First-principles data

When the (0001) face of Zr3Co8Ga in R3m, rhombohedral is calculated with r2SCAN, the specific surface energy is 1.99 J/m^2.
We ran r2SCAN+rVV10 on the (0001) face of Ca2Au10Bi3 in R3m, rhombohedral and found that its specific surface energy is 0.96 J/m^2.
We ran PBEsol on Hf2Zr2O in P4/mmm, tetragonal and found that its volume is 17.9 Å³/atom.
We ran r2SCAN on LaZn5 in P6/mmm, hexagonal and found that its superconducting gap variation across the Fermi surface (r2SCAN, SOC-corrected where applicable) is 85 %, its clean-limit λL (r2SCAN, SOC-corrected where applicable) is 57 nm, its r2SCAN superconducting coherence length in the clean limit, including any spin-orbit correction is 407 nm, its electron–phonon coupling constant times mean square phonon energy is 89.2 meV² and its Allen-Dynes logarithmic average frequency ωln (r2SCAN, any SOC correction included) is 10.1 meV.